Task: estimate the DFT (LDA) result for TaVN2 (space group P-6m2) (-1% biaxial strain in the (0001) plane).
Answer: average DOS within approximately ±0.2 eV of the Fermi level 0.092 states/eV per atom

Q: What does optB88-vdW give for IrAgGa6 (space group P-6m2, No. 187) (at p = 2 GPa)?
A: The average DOS within approximately ±0.2 eV of the Fermi level is 0.390 states/eV per atom.